First-principles data

1. amorphous InGaZnO4 (cooled at 3 K/ps), O atom (bonded to 3 Ga; 2.68 Å from the defect) at an O vacancy holding one H (charge +1; as H on metal; the missing O was bonded to 3 Ga; nearest metals Ga at 1.6 Å, Ga at 2.1 Å, Ga at 2.7 Å, Ga at 2.8 Å and In at 3.3 Å): r2SCAN meta-GGA (remark: not checked against measurements; a learned potential made the glass; includes a lasting rearrangement of the glass; without the cell's charged background, about 0.2 eV higher per unit of positive charge; with the core hole its sign may differ) O 1s BE shift (initial state only) vs. mean O BE of the defect-free film 0.27 eV, defect-induced initial-state shift in the O 1s binding energy of the same atom 0.06 eV